Computed values

| Formula | System | Functional | Remark | Initial-state O 1s binding-energy shift (relative to its element's mean in the defect-free film) [eV] | Initial-state O 1s binding-energy shift (relative to the same atom without the defect) [eV] |
|---|---|---|---|---|---|
| amorphous In-Ga-Zn oxide (In:Ga:Zn = 4:1:1) | O atom (bonded to 2 In, 1 Ga and 1 Zn; 2.54 Å from the defect) at an O vacancy holding one H (charge +1; as H on metal; the missing O was bonded to 2 In, 1 Ga and 1 Zn; nearest metals Ga at 2.0 Å, Zn at 2.2 Å, In at 2.4 Å, In at 2.6 Å and In at 2.8 Å) | r²SCAN | not checked against measurements; a learned potential made the glass; without the cell's charged background, about 0.2 eV higher per unit of positive charge; with the core hole its sign may differ | 0.45 | 0.17 |
| amorphous multicomponent oxide with In, Ga and Zn cations in a mole ratio of 2:3:1 | O atom (bonded to 2 In and 1 Ga; 3.22 Å from the defect) at interstitial H (charge +1; as a hydroxyl; nearest metals Ga at 2.4 Å, Zn at 2.8 Å, In at 2.8 Å, In at 3.4 Å and In at 3.5 Å) | r²SCAN | not checked against measurements; a learned potential made the glass; without the cell's charged background, about 0.2 eV higher per unit of positive charge; with the core hole its sign may differ | -0.02 | 0.14 |
| amorphous In-Ga-Zn oxide (In:Ga:Zn = 2:1:1) | O atom (bonded to 3 In and 1 Zn; 3.80 Å from the defect) at interstitial H (charge -1; as a hydroxyl; nearest metals Ga at 2.4 Å, In at 2.5 Å, In at 2.6 Å, Zn at 2.7 Å and In at 3.0 Å) | r²SCAN | not checked against measurements; a learned potential made the glass; it may ionize in a larger cell; metals trap two of the electrons, and in HSE06 such forms are almost never as stable as charge +1; without the cell's charged background, about 0.2 eV higher per unit of positive charge; with the core hole its sign may differ | -0.24 | -0.48 |
| amorphous InGaZnO4 of low density (5.53 g/cm³) | O atom (bonded to 1 Ga and 2 Zn; 3.11 Å from the defect) at an O vacancy holding one H (charge +1; as H on metal; the missing O was bonded to 1 In and 2 Zn; nearest metals Zn at 1.5 Å, Zn at 1.6 Å, In at 2.5 Å, Ga at 2.9 Å and Zn at 3.4 Å) | r²SCAN | not checked against measurements; a learned potential made the glass; without the cell's charged background, about 0.2 eV higher per unit of positive charge; with the core hole its sign may differ | -0.64 | -0.13 |